Simulation summary

## Sn4SiGe5 (Cm)
r²SCAN+SOC results
N(E) within ~0.4 eV of EF: 0.061 states/eV per atom

## Ag-Sn compound Ag3Sn (#221)
HSE06 hybrid DFT results
remark: doubtful
N(E) within ~0.4 eV of EF: 0.248 states/eV per atom

## Ta2Nb2As3P5 (#1)
r2SCAN meta-GGA results
formation enthalpy: -0.68 eV/atom

## Ga2Se2Te (I41md), Cl substituting for Te, 1 in 8
DFT-LDA results
remark: doubtful: it includes the strain energy of another functional's geometry
ΔE_sub: -0.16 eV